Computed values

When gaseous AlHCl2 (name: dichlorohydridoaluminium) is calculated with binary-encounter-Bethe (BEB) theory on G0W0 levels//ωB97X-D3(BJ) (remark: not checked against measurements), the σ_ion (total, electron impact, 200 eV) is 7.03 Å², the σ_ion (total, electron impact, 500 eV) is 3.96 Å² and the σ_ion (total, electron impact, 1000 eV) is 2.35 Å².
We ran binary-encounter-Bethe (BEB) theory on G0W0 levels//ωB97X-D3(BJ) on gaseous LuF3 (name: lutetium trifluoride) (remark: not checked against measurements) and found that its σ_ion (total, electron impact, 200 eV) is 7.26 Å², its σ_ion (total, electron impact, 500 eV) is 5.27 Å² and its σ_ion (total, electron impact, 1000 eV) is 3.62 Å².